Calculated properties

Calculations on complex of one oxygen vacancy and 2 fluorine atoms near the a-Al2O3/a-In3GaZn2O8 interface (2.6 Å from interface 1 on the amorphous In3GaZn2O8 side) with r²SCAN (remark: one site in one model; shallow levels aren't counted) yield a stable charge across the gap of amorphous In3GaZn2O8 of 0.00 e.